Simulation summary

Al2LaO6Y (space group Imm2), neutral v_Al, 40-atom cell by vdW-DF-cx -> net spin magnetization integrated over the cell 3 μB, highest spin moment of any atom 0.424 μB
Ga5In3N8 (space group Cm), neutral v_Ga (site 3 of 3), 32-atom cell by HSE06 hybrid DFT (remark: doubtful: the moment doesn't fit the electron count, so bands are partly filled on this k-mesh) -> net spin magnetization integrated over the cell 2 μB, highest spin moment of any atom 0.577 μB
BaNaO7ScSi2 (space group P21/m), N_O (site 1 of 5), 1 in 14 by SCAN+rVV10 -> net spin magnetization integrated over the cell 1 μB, highest spin moment of any atom 0.557 μB
SSe7Sn3Ti (space group P3m1), Sc_Ti, 1 in 4 by HSE06 hybrid DFT (remark: doubtful) -> net spin magnetization integrated over the cell 0.000 μB, highest spin moment of any atom 0.000 μB
molybdenum trioxide-II, Mg_Mo, 1 in 8 by r²SCAN+rVV10 -> net spin magnetization integrated over the cell 2 μB, highest spin moment of any atom 0.709 μB
AuGaSe2 (space group P42/m), I_Se, 1 in 16 by MS0 -> net spin magnetization integrated over the cell 1 μB, highest spin moment of any atom 0.155 μB
ilmenite-type nickel titanate, Ge_Ni, 1 in 8 by DFT (PBEsol) (remark: not the ground state) -> net spin magnetization integrated over the cell 12 μB, highest spin moment of any atom 1.395 μB
BaO8P2Si (space group C2/m), Br_O (4-fold site), 1 in 24 by DFT (PBEsol) -> net spin magnetization integrated over the cell 1 μB, highest spin moment of any atom 0.222 μB
calcium fluoride (space group Fm-3m), Nb_Ca, 1 in 8 by WC -> net spin magnetization integrated over the cell 1 μB, highest spin moment of any atom 0.576 μB
alpha-zinc orthovanadate, Fe_V, 1 in 4 by DFT (PBEsol) -> net spin magnetization integrated over the cell 3 μB, highest spin moment of any atom 1.993 μB
rhombohedral indium monoselenide, Ir_In (site 2 of 2), 1 in 14 by DFT (PBEsol) -> net spin magnetization integrated over the cell 2 μB, highest spin moment of any atom 1.020 μB
Al5As2Sb3 (space group R3m), neutral v_Al (site 1 of 5), 40-atom cell by DFT (PBEsol) (remark: doubtful) -> net spin magnetization integrated over the cell 0.482 μB, highest spin moment of any atom 0.058 μB
AgLa3S7Sn (space group P63), Cl_S (site 2 of 3), 1 in 14 by r²SCAN+D3(BJ) -> net spin magnetization integrated over the cell 1 μB, highest spin moment of any atom 0.199 μB
As2FeLiO7 (space group C2), Bi_As, 1 in 6 by DFT (PBEsol) -> net spin magnetization integrated over the cell 15 μB, highest spin moment of any atom 3.967 μB
15R-zinc sulfide, C_S (site 4 of 5), 20% C by mBEEF -> net spin magnetization integrated over the cell 2 μB, highest spin moment of any atom 0.749 μB
chalcopyrite silver indium sulfide, Se_In, 1 in 8 by vdW-DF-cx (remark: doubtful) -> net spin magnetization integrated over the cell 0.329 μB, highest spin moment of any atom 0.103 μB
O5TaV (space group Pnma), Cd_V, 1 in 4 by r2SCAN meta-GGA -> net spin magnetization integrated over the cell 3 μB, highest spin moment of any atom 1.054 μB
Al2Ga4P3Sb3 (space group Pm), neutral v_Sb (next to 1 Al and 3 Ga), 24-atom cell by SCAN+rVV10 (remark: doubtful: the moment doesn't fit the electron count, so bands are partly filled on this k-mesh) -> net spin magnetization integrated over the cell 0.535 μB, highest spin moment of any atom 0.069 μB
C2K2MgO6 (space group R-3m), B_C, 1 in 8 by DFT (PBEsol) (remark: doubtful: the moment doesn't fit the electron count, so bands are partly filled on this k-mesh) -> net spin magnetization integrated over the cell 0.841 μB, highest spin moment of any atom 0.156 μB
LaNiO4Sr (space group I4mm), Cd_Ni, 1 in 5 by HISS -> net spin magnetization integrated over the cell 3 μB, highest spin moment of any atom 0.992 μB
KGeO6I (space group P312), neutral I interstitial, 54-atom cell by r²SCAN+rVV10 (remark: doubtful: the moment doesn't fit the electron count, so bands are partly filled on this k-mesh) -> net spin magnetization integrated over the cell 0.849 μB, highest spin moment of any atom 0.058 μB
chalcopyrite copper aluminum ditelluride, W_Cu, 1 in 8 by DFT-LDA -> net spin magnetization integrated over the cell 0.982 μB, highest spin moment of any atom 0.569 μB
BrCl2MnRb (space group I4/mcm), neutral Br_Mn, 40-atom cell by r2SCAN meta-GGA -> net spin magnetization integrated over the cell 2 μB, highest spin moment of any atom 4.563 μB
As5In7Sb3Ti (space group Cm), middle pair by r2SCAN meta-GGA -> net spin magnetization integrated over the cell 1.926 μB, highest spin moment of any atom 0.885 μB
Ba5Cr5O14 (space group P-3m1), W_Cr (site 3 of 3), 1 in 5 by LDA+U (remark: not the ground state) -> net spin magnetization integrated over the cell 10 μB, highest spin moment of any atom 2.879 μB
Ca2Cl2NiO10Te4 (space group P-1), neutral v_O (site 5 of 5), 38-atom cell by r2SCAN meta-GGA -> net spin magnetization integrated over the cell 4 μB, highest spin moment of any atom 1.639 μB
YGaAl6N8 (space group P-42m), neutral Al vacancy (site 2 of 3), 32-atom cell by DFT-LDA (remark: doubtful: the moment doesn't fit the electron count, so bands are partly filled on this k-mesh) -> net spin magnetization integrated over the cell 1.457 μB, highest spin moment of any atom 0.202 μB
CsAgO (space group I4/mmm), neutral Ag vacancy, 36-atom cell by DFT (PBEsol) -> net spin magnetization integrated over the cell 1 μB, highest spin moment of any atom 0.175 μB
Al2B3InN6 (space group Cm), neutral v_Al (4-fold site), 36-atom cell by PBEsol+SOC (remark: doubtful: the moment doesn't fit the electron count, so bands are partly filled on this k-mesh) -> net spin magnetization integrated over the cell 1.92 μB, highest spin moment of any atom 0.364 μB, maximum absolute site-resolved orbital moment m_orb 0.000 μB
ZrTiGe4O12 (space group C2), neutral Li interstitial, 36-atom cell by vdW-DF -> net spin magnetization integrated over the cell 1 μB, highest spin moment of any atom 0.754 μB
CuAu-ordered CuInS2 (space group P-4m2), Ti substituting for In, 1 in 8 by r²SCAN+D3(BJ) -> net spin magnetization integrated over the cell 1 μB, highest spin moment of any atom 0.782 μB
CaFeO5Ta (space group C2/c), neutral v_O (site 1 of 3), 32-atom cell by DFT-LDA -> net spin magnetization integrated over the cell 0.065 μB, highest spin moment of any atom 3.535 μB